DFT results

* yttrium scandium nitride (YSc4N5) (Immm): PET-OMAD-S+D3(BJ) (machine-learned potential) (remark: without LO-TO splitting) highest Γ-point phonon frequency 661 cm-1
* Ga3AlO6 (R3), -0.75% uniaxial strain along [0001]: PBEsol (remark: without LO-TO splitting) highest Γ-point phonon frequency 691 cm-1
* intermetallic Fe3Co3Pt2 (Pmmm): EAM (force field) (remark: without LO-TO splitting) highest Γ-point phonon frequency 275 cm-1
* ordered Cd0.2Zn0.8S (R3m): PET-OMAD-S (machine-learned potential) (remark: without LO-TO splitting) highest Γ-point phonon frequency 348 cm-1